| compound | system | theory | remark | Bader charge QB (reacting Si, TS) [e] | Bader charge QB (reacting F, TS) [e] |
|---|---|---|---|---|---|
| (101) surface of α-cristobalite SiO2 with a single-silanol density of 4.9 nm⁻² | etch step (*O)3SiH + HF(g) → (*O)3SiF + H2(g) (HF replacing H), in-plane cell area of 1.63 nm² | r²SCAN+rVV10 | charges from the smooth valence density | 3.20 | -0.78 |